Calculations on Eu3NbO6 (P2_1/c, No. 14) with HSE06 yield a calculated bandgap energy of 0.37 eV.

Calculations on La2MnRhO6 (C2/m, No. 12) with r²SCAN+U yield an atomic volume of 12.3 Å³/atom.

Calculations on Y5CuSe4 (C2/m, No. 12) with r2SCAN yield a worst-axis resistivity scaling figure of merit ρ0 × λ of 48.9 ×10⁻¹⁶ Ω m².

Calculations on Ag2Au8Si (Imm2, No. 44) with r2SCAN yield a Fermi-level density of states of 0.20 per eV per atom.

Calculations on C6H6CuN2O4 (C2/c, No. 15) with r²SCAN+rVV10 yield an electron density-of-states effective mass of 18 m_e, an effective DOS Nc (T = 300 K) of 2e+21 cm⁻³, an E(next same-spin CB) − E(lowest CB) of 0.00 eV, an effective hole mass of 8.1 m_e, a hole density-of-states effective mass of 5.3 m_e and an effective DOS Nv (T = 300 K) of 3.1e+20 cm⁻³.

With HSE06, we obtain for Ce2Te7O17Br2 (P2/c, No. 13) a calculated min. direct gap of 2.41 eV, a calculated Eg^SOC of 2.23 eV and a calculated Eg^dir (with SOC) of 2.23 eV.

Calculations on CuMnTiS4 (Imma, No. 74) with r²SCAN+SOC yield a spin contribution to the magnetization of 0.37 T.

Calculations on LaRhCu4 (Cmmm) with r2SCAN yield an imaginary part of the interband dielectric function at 3 eV of 11 and an imaginary part of the interband dielectric function at 5 eV of 6.2.

Calculations on RbIn2NpI6 (R3, No. 146) with r²SCAN+rVV10 yield a magnetic moment on the neptunium atom of 3.85 Bohr magnetons.

With r2SCAN, we obtain for half-Heusler VRuSb (F-43m, No. 216) a ∂Eg/∂p of -3.4 meV/GPa, a calculated V(dE_g/dV) of 0.59 eV, a calculated dE_g^dir/d ln V of -0.98 eV and a bulk modulus (K) of 176 GPa.

With r2SCAN, we obtain for Zr2CrFe3 (P6_3/mmc, No. 194) a 4d-projected electron count per Zr site in the occupied bands of 3.2, a barycentre of the filled part of the Zr 4d band referenced to the Fermi energy of -2.00 eV, a 3d-projected electron count per Cr site in the occupied bands of 5.1, a barycentre of the filled part of the Cr 3d band referenced to the Fermi energy of -1.97 eV, a 3d-projected electron count per Fe site in the occupied bands of 6.7 and a barycentre of the filled part of the Fe 3d band referenced to the Fermi energy of -2.44 eV.

With r²SCAN shifted to the HSE06 gap, we obtain for Na2Ag2NpSe4 (C2/m) a refractive index n for 589 nm light polarised normal to (001) of 2.72, an index of refraction at 3° to the b-axis for a wavelength of 589 nm of 2.99 and a refractive index at 589 nm in a direction 3° from the a axis of 3.19.

Calculations on Cs2CuPdO4 (Amm2, No. 38) with HSE06 yield a calculated bandgap energy of 1.57 eV.

With r²SCAN+U, we obtain for Sr6Co3FeO12 (C2, No. 5) an atomic volume of 13.0 Å³/atom.

With r2SCAN, we obtain for Li2TiTaIr2Ga2 (P-4m2) a reflectivity for light of wavelength 450 nm of 57 %, a reflectivity for light of wavelength 550 nm of 53 %, a reflectivity for light of wavelength 633 nm of 50 % and a reflectivity for light of wavelength 650 nm of 48 %.

With r2SCAN, we obtain for Rb2SrRu2O7 (I4/mmm, No. 139) an energy above the convex hull of 2 meV/atom, an energy of cohesion of 4.69 eV per atom and a ρ_calc of 5.61 g/cc.